DFT results

Compound  Space group  System  Functional  Remark  ⁹¹Zr anisotropic hyperfine coupling constant b (A∥ = a + 2b) [MHz]
monoclinic zirconium oxide  -  La-for-Zr substitution (La$_{\mathrm{Zr}}$), charge +2, spin 3/2, about C1 symmetry, nucleus: Zr with 7 O at 2.03 to 2.33 Å, 9.43 Å from the atom with the most spin  PBEsol on HSE06 geometries  a lower, rearranged state exists; the isotropic part lacks core polarization  -1.53
ordered Hf$_{0.5}$Zr$_{0.5}$O$_2$  Pc  Ga–Si defect pair (Ga$_{\mathrm{Hf}}$–Si$_{\mathrm{Hf}}$), polar orthorhombic phase, Hf and Zr in alternate (001) planes, charge 0, spin 1/2, about C1 symmetry, nucleus: Zr with 7 O at 2.01 to 2.39 Å, 2.39 Å from the atom with the most spin  r2SCAN on HSE06 geometries  a lower, rearranged state exists; the isotropic part lacks core polarization; in a test radical the isotropic part was over 25% off the all-electron value  -0.35